compound & case & theory & remark & adsorption energy (negative if bound) [eV] \\
\hline
CoCp(CO)2 adsorbed on bare MgO(100) & coverage 0.71 per nm², intact & ωB97M-V//r2SCAN+rVV10 & not checked against measurements & -0.76 \\
Co(CO)$_{3}$(NO) adsorbed on the H-precovered (12.8 nm⁻²), Co/Si-terminated CoSi(100) surface & 1.17 nm² cell & rev-vdW-DF2 & this method missed its lab check on clean surfaces; the layer rearranges into a higher form than its reference, and a lower one may exist; an adsorbed state may be short-lived; it may split as it lands & -0.69 \\
Ru(EtCp)2 adsorbed on hydroxylated bixbyite In2O3(111), with 3.4 bridging OH per nm² & coverage 0.56 per nm², intact & HSE06-D3//r2SCAN+rVV10 & not checked against measurements & -1.38 \\
NO adsorbed on hydroxylated β-Ga2O3(010), with 5.8 terminal OH and 5.8 bridging OH per nm² & coverage 0.73 per nm², intact & ωB97M-V//r2SCAN+rVV10 & not checked against measurements & -0.26 \\